DFT results

Formula; Symmetry; Theory; ΔEf [eV atom⁻¹]
Lu5Si3; P6_3/mcm, no. 193; optB88-vdW; -0.69